## CaF2 (space group Fm-3m)
r²SCAN+rVV10 results
computed width of the largest electronic gap close to EF: 7.971 eV
computed highest occupied to lowest unoccupied eigenvalue gap: 7.971 eV
lab value: band gap 12.0 eV (298 K)

## rhombohedral ordered In1.5Ga0.5O3 (space group R-3), silicon-for-gallium substitution (SiGa) (site 1 of 2), 1 of 4 replaced
PBEsol results
lattice constant a: 8.945 Å
unit-cell edge length c: 10.55 Å
mean dopant–neighbour distance over the 6 closest atoms: 1.827 Å
relative change in volume per atom: -0.515 %

## FeSi-type CoSi, silver-for-silicon substitution (AgSi), 6.25% Ag doping
r2SCAN results
lattice constant a: 4.425 Å
mean dopant–neighbour distance over the 13 closest atoms: 2.614 Å
relative change in volume per atom: 2.913 %

## monoclinic AlGa3Se3S2 (space group Cm)
r2SCAN results
heat of formation: -0.6 eV per atom